Computed values

[PBE+D3(BJ)] BiSb3Se2Te2S2 [No. 8]: D_calc = 6.217 g cm⁻³, mean NN distance = 2.809 Å, cell parameter a = 19.69 Å, cell length b = 4.082 Å, unit cell dimension c = 7.024 Å, β (conventional cell) = 95.76 degrees
[DFT (r2SCAN)] Ba2SrHf3O9 [No. 65]: D_calc = 8.102 g cm⁻³, mean NN distance = 2.237 Å, cell parameter a = 5.864 Å, cell length b = 17.57 Å, unit cell dimension c = 4.144 Å, average distance from Hf to its 6 nearest neighbors = 2.072 Å